Simulation summary

| formula | space group | case | functional | remark | result | measured |
|---|---|---|---|---|---|---|
| monoclinic In₂S₃ (diindium trisulfide) | Cc | - | r2SCAN and r2SCAN+rVV10 | - | static dielectric constant 10.0 | In2S3 (β, I41/amd): static permittivity 13.5 (300 K, n-type) |
| forsterite (Mg2SiO4) | Pnma | - | DFT-r2SCAN | - | strongest infrared line 876 cm-1; strongest infrared line's intensity 668 km/mol; total infrared intensity 4212 km/mol; highest polar longitudinal frequency 1076 cm-1 | - |
| monoclinic InPS₄ | C2/m | - | r2SCAN+rVV10 and r2SCAN | - | electron Frohlich coupling 1.33; electron polaron binding 39 meV; electron polaron mass 0.78 m_e; mean longitudinal polar phonon 29 meV | - |
| tetragonal Pd₄S (tetrapalladium sulfide) | P-42₁c | sulfur 2p core state, reference: 2H-TaS2, in space group 194 | DFT-r2SCAN | - | binding energy from the Fermi level 163.38 eV; binding energy shift 2.57 eV; initial state part of the shift 2.94 eV; screening part of the shift -0.38 eV | - |
| monoclinic SbAsSe₃ | P2₁/m | electron transport | r2SCAN + spin-orbit coupling | The undoped crystal's own electrons and holes change the coefficient by 10 μV/K or more up to 10¹⁹ per cm³ at 600 K and up to 10²⁰ at 900 K, and the second set's often at heavier doping and lower temperature too. Those values hang on the gap, and on giving electrons and holes the same relaxation time. r2SCAN usually makes a gap too narrow. HSE06 gives these bands a gap of 0.54 eV | Seebeck coefficient at 900 K (doping 1e+18 per cm³) -52 μV/K; Seebeck coefficient at 900 K (doping 1e+19 per cm³) -101 μV/K; Seebeck coefficient at 900 K (doping 1e+20 per cm³) -246 μV/K; Seebeck coefficient at 900 K (doping 1e+21 per cm³) -132 μV/K | - |
| rhombohedral SrNi₂(AsO₄)₂ | R-3 | - | r2SCAN+U | - | nearest neighbours (As–O) 1.66 Å; nearest neighbours (Ni–O) 2.05 Å; nearest neighbours (Sr–O) 2.87 Å | - |
| Na2Ti3Cl8 | C2/m | - | r2SCAN+U | without LO-TO splitting | highest zone-center phonon frequency 278 cm⁻¹ | - |
| rhombohedral AlSiS | R-3m | - | r2SCAN + spin-orbit coupling | The undoped crystal's own electrons and holes change the coefficient by 10 μV/K or more up to 10¹⁸ per cm³ at 900 K, and the second set's often at heavier doping and lower temperature too. Those values hang on the gap, and on giving electrons and holes the same relaxation time. r2SCAN usually makes a gap too narrow. HSE06 gives these bands a gap of 1.47 eV | undoped Seebeck coefficient with scattering by density of states (600 K) 402 μV/K; undoped Seebeck coefficient with scattering by density of states (900 K) 328 μV/K | - |
| rhombohedral SrMg₂Cu₂Ge₂ | R-3m | - | DFT-r2SCAN | - | resistivity at 300 K (a) 15 μΩ cm; resistivity at 300 K (c) 35 μΩ cm | - |
| tetragonal TiTaO₄ | I4₁md | - | PBEsol+U | - | strongest infrared line 489 cm-1; strongest infrared line's intensity 2284 km/mol; total infrared intensity 9042 km/mol; highest polar longitudinal frequency 791 cm-1 | - |
| orthorhombic Ba₂ZnBiSb | Cmc2₁ | - | r2SCAN + spin-orbit coupling | The undoped crystal's own electrons and holes change the coefficient by 10 μV/K or more up to 10¹⁸ per cm³ at 300 K, up to 10¹⁹ at 600 K and up to 10¹⁹ at 900 K, and the second set's often at heavier doping and lower temperature too. Those values, of which some even have their sign reversed, hang on the gap, and on giving electrons and holes the same relaxation time. r2SCAN usually makes a gap too narrow. HSE06 gives these bands a gap of 0.25 eV | undoped Seebeck coefficient (c, 300 K) -241 μV/K; undoped Seebeck coefficient (c, 600 K) -132 μV/K; undoped Seebeck coefficient (c, 900 K) -63 μV/K | - |
| tetragonal CuCrSbO₆ | P4₂nm | - | r2SCAN+U | - | vibrational free energy (50 K) 73 meV/atom; vibrational free energy (100 K) 73 meV/atom; vibrational free energy (200 K) 66 meV/atom; vibrational free energy (298 K) 53 meV/atom; vibrational free energy (600 K) -22 meV/atom; vibrational free energy (1000 K) -176 meV/atom | - |
| rhombohedral InGaO₃ | R-3 | - | DFT-HSE06 | - | electronic permittivity 4.06; refractive index 2.01; birefringence 0.028; reflectance below the gap 0.113; electronic polarisability 6.70 Å³ per formula unit | - |
| YZnInSe3 | Cmcm | - | r2SCAN + spin-orbit coupling | - | undoped Seebeck coefficient (a, 900 K) -253 μV/K; undoped Seebeck coefficient (b, 900 K) -143 μV/K; undoped Seebeck coefficient (c, 900 K) 596 μV/K | - |
| tetragonal SrLaGaO₄ (strontium lanthanum gallate) | I4mm | temperature: 300 K | DFT-r2SCAN | - | lattice thermal conductivity 4.1 W/(m K); isotopically pure lattice thermal conductivity 4.1 W/(m K); lattice thermal conductivity in 100 nm grains 2.8 W/(m K); lattice thermal diffusivity 1.6 mm²/s; isochoric heat capacity 2.59 MJ/(m³ K); heat capacity weighted anharmonic linewidth percent of frequency 5.2 | - |
| La(CO3)(OH) | P212121 | - | DFT-r2SCAN | - | isochoric specific heat at 298 K 0.504 J/(g K) | - |